| crystal | system | theory | remark | result |
|---|---|---|---|---|
| 8L WSe2 (AbA BcB CaC AbA BcB CaC AbA BcB stacking) | sites labeled bottom to top, uppercase for anions and lowercase for cations | rev-vdW-DF2 with spin-orbit coupling | not checked against measurements | mean electrostatic potential at layer 2's atoms minus layer 1's (from the bottom) -42.5 mV; mean electrostatic potential at layer 3's atoms minus layer 2's (from the bottom) -53.1 mV; mean electrostatic potential at layer 4's atoms minus layer 3's (from the bottom) -53.0 mV; mean electrostatic potential at layer 5's atoms minus layer 4's (from the bottom) -52.8 mV; mean electrostatic potential at layer 6's atoms minus layer 5's (from the bottom) -52.9 mV; mean electrostatic potential at layer 7's atoms minus layer 6's (from the bottom) -53.2 mV |
| a 5-layer stack of WS2 in AbA BcB AbA BcB CaC stacking | sites lettered from the bottom, anions in capitals | rev-vdW-DF2 | not checked against measurements | mean electrostatic potential at layer 2's atoms minus layer 1's (from the bottom) -51.4 mV; mean electrostatic potential at layer 3's atoms minus layer 2's (from the bottom) 60.0 mV; mean electrostatic potential at layer 4's atoms minus layer 3's (from the bottom) -60.9 mV; mean electrostatic potential at layer 5's atoms minus layer 4's (from the bottom) -68.9 mV |
| 5-layer stack of BN in Ab Bc Cb Bc Ab stacking | sites labeled bottom to top, uppercase for anions and lowercase for cations | r²SCAN+rVV10 | not checked against measurements | mean electrostatic potential at layer 2's atoms minus layer 1's (from the bottom) 142.5 mV; electron transfer upward from layer 1 to layer 2 -3.29 ×10¹² cm⁻²; mean electrostatic potential at layer 3's atoms minus layer 2's (from the bottom) 5.6 mV; electron transfer upward from layer 2 to layer 3 -0.01 ×10¹² cm⁻²; mean electrostatic potential at layer 4's atoms minus layer 3's (from the bottom) -5.6 mV; electron transfer upward from layer 3 to layer 4 0.01 ×10¹² cm⁻² |
| AbA BcB CbC BcB polytype of 4-layer MoS2 | sites labeled bottom to top, uppercase for anions and lowercase for cations | optB86b-vdW | not checked against measurements | mean electrostatic potential at layer 2's atoms minus layer 1's (from the bottom) -50.1 mV; mean electrostatic potential at layer 3's atoms minus layer 2's (from the bottom) -1.5 mV; mean electrostatic potential at layer 4's atoms minus layer 3's (from the bottom) -7.7 mV |